With DFT (r2SCAN), we obtain for O impurity at the bcc-W Σ13(510)[001] STGB (most favorable segregation site, 1 solute per 0.77 nm²) a shortest O-W distance from the solute of 1.99 Å, a Bader charge of solute O of -1.27 e and a Voronoi atomic volume of segregated O of 13.2 Å3.